Simulation summary

According to r²SCAN, Cd2SeTe [R3m] (+2% [0001] uniaxial strain) has a volume of 32 Å³ per atom.